{"compound": "InAlPAs", "space_group": "#156", "method": "r2SCAN+D3(BJ)", "bulk modulus [GPa]": 74}
{"compound": "zinc-blende CdTe", "space_group": "F-43m", "system": "(110) surface, 16.1 Å film", "method": "DFT-PBEsol", "surface energy [J/m²]": 0.27}
{"compound": "GeSb2STe3", "system": "neutral Sb monovacancy (V(Sb)) (site 2 of 2) in a sheet, periodic cell with 28 atoms", "method": "DFT-PBEsol", "remark": "doubtful", "net spin moment of the cell [μB]": 0.285, "largest spin moment on one atom [μB]": 0.042}
{"compound": "RuAl2", "space_group": "#139", "method": "DFT (r2SCAN)", "volume [Å³ per atom]": 13.7}
{"compound": "GaAlNAs", "space_group": "#156", "method": "DFT-PBEsol", "lattice constant a [Å]": 3.519, "lattice constant c [Å]": 5.996}
{"compound": "CuCrO2", "space_group": "#12", "system": "Sc incorporated on the Cr sublattice (Sc(Cr)), 1/8 substitution", "method": "DFT-PBEsol", "lattice constant a [Å]": 5.030, "lattice constant b [Å]": 2.981, "lattice constant c [Å]": 5.962, "mean distance from the doped site to its 6 nearest neighbours [Å]": 2.083, "change in volume per atom [%]": 2.483}
{"compound": "Al5GaNP2As3", "space_group": "Cm", "system": "neutral As vacancy (site 1 of 3), 36-atom cell, from the pure elements", "method": "DFT-PBEsol", "remark": "doubtful: it includes the strain energy of another functional's geometry", "defect formation energy [eV]": 2.55}
{"compound": "In2ScAlN4(010) slab", "space_group": "#8", "system": "slab thickness = 6.9 Å", "method": "DFT (r2SCAN)", "ionization potential [eV]": 5.09}
{"compound": "Ga2PAs", "space_group": "#31", "method": "PET-OMAD-S (machine-learned potential)", "volume [Å³ per atom]": 21.3}
{"compound": "CuPt-ordered Ga2AsSb", "space_group": "R3m", "system": "(11-20) surface, 4.2 Å film", "method": "DFT (r2SCAN)", "theoretical smallest direct gap [eV]": 1.747, "expt.": "bulk GaAs0.5Sb0.5 (alloy, F-43m): band gap 0.81 eV"}
{"compound": "wurtzite BeSe", "space_group": "P63mc", "system": "(11-20) surface, 7.3 Å film", "method": "HSE03", "electron affinity [eV]": 2.77}
{"compound": "Ga2TeSe", "space_group": "P-3m1", "method": "PBE+D3(BJ)", "lattice constant a [Å]": 3.934, "lattice constant c [Å]": 16.26, "density [g/cm³]": 5.274, "mean distance to the nearest neighbour [Å]": 2.517, "mean spacing of the layers [Å]": 8.130}
{"compound": "Ni2MnGa", "system": "(100)-oriented slab, thickness ≈ 8 Å, indexed as {110} in the underlying tetragonal cell", "method": "DFT-PBEsol", "lattice constant a [Å]": 3.731, "lattice constant b [Å]": 6.663, "mean distance to the nearest neighbour [Å]": 2.441, "height between the outermost atoms [Å]": 5.781}
{"compound": "GaBP2", "space_group": "#160", "system": "Al incorporated on the Ga sublattice (Al(Ga)), 1/7 substitution", "method": "DFT (LDA)", "lattice constant a [Å]": 3.487, "lattice constant c [Å]": 17.51, "mean distance from the doped site to its 4 nearest neighbours [Å]": 2.266, "change in volume per atom [%]": 0.229}
{"compound": "YCuCoP2", "space_group": "#119", "method": "DFT-PBE", "density of states within about 0.2 eV of the Fermi level [states/eV per atom]": 0.346, "shear modulus (Hill average) [GPa]": 74.21, "Young's modulus (Hill average) [GPa]": 188.2, "elastic constant C11 [GPa]": 240.3, "elastic constant C12 [GPa]": 69.02, "elastic constant C13 [GPa]": 98.44}
{"compound": "ScInN2", "space_group": "#166", "method": "B3LYP", "theoretical band gap [eV]": 2.54}
{"compound": "PtCo3Al4", "space_group": "#123", "method": "SevenNet-l3i5 (machine-learned potential)", "elastic constant C44 [GPa]": 82.39, "highest zone-centre vibration of the computed cell [cm⁻¹]": 371.5}
{"compound": "NaCuSe", "space_group": "P4/nmm", "system": "neutral Cu vacancy, 24-atom cell, from the pure elements", "method": "PET-MAD-S 1.6 (machine-learned potential)", "defect formation energy [eV]": -0.10}
{"compound": "LiSr4Mg", "space_group": "#97", "method": "DFT-PBEsol", "density of states within about 0.4 eV of the Fermi level [states/eV per atom]": 1.129}
{"compound": "Al2CS", "space_group": "#160", "method": "DFT (r2SCAN)", "hole mass (harmonic mean over directions) [m_e]": 0.501}
{"compound": "TiBr4", "space_group": "#15", "system": "S incorporated on the Br sublattice (S(Br)) (1-fold site), 12.5% S-doped", "method": "hybrid DFT (HSE06)", "remark": "doubtful", "theoretical widest gap near the Fermi level [eV]": 1.072}
{"compound": "RbBa2PCl2(11-20) slab", "space_group": "#187", "system": "slab thickness = 6.7 Å", "method": "DFT-PBEsol", "mean distance to the nearest neighbour [Å]": 3.059, "distance between the film's outermost nuclei [Å]": 4.402, "shortest distance between two atoms [Å]": 2.958}
{"compound": "zinc-blende CdSe", "space_group": "F-43m", "system": "(110) surface, 4.3 Å film", "method": "BLYP+D3(BJ)", "theoretical band gap [eV]": 1.96, "expt.": "bulk CdSe (sphalerite, F-43m): band gap 1.7 eV (300 K, direct)"}
{"compound": "rock-salt CsCl", "space_group": "Fm-3m", "system": "(001) surface, 3.4 Å film", "method": "r2SCAN+D3(BJ)", "electron affinity [eV]": 0.72}